DFT results

Pb₃SrO₄ (No. 65); MS0; enthalpy of formation -1.4 eV/atom
W₂NbIr (No. 40); GGA-PBEsol; enthalpy of formation -0.2 eV/atom
LuOI (P4/nmm); PBEsol+D3; enthalpy of formation -3.1 eV/atom
Mo₅RuAgAl (No. 25); PET-OMat-S (machine-learned potential); enthalpy of formation 0.1 eV/atom
NaBaAgHfSe₄ (No. 82); TM (remark: doubtful: it includes the strain energy of another functional's geometry); enthalpy of formation -1.2 eV/atom
Mo₅Ru₃ (No. 65); r²SCAN; enthalpy of formation 0.2 eV/atom
BaNiZn (No. 194); GGA-PBEsol; enthalpy of formation -0.1 eV/atom
TiTa₂W₃ (No. 123); HSE (remark: doubtful: it includes the strain energy of another functional's geometry); enthalpy of formation 0.0 eV/atom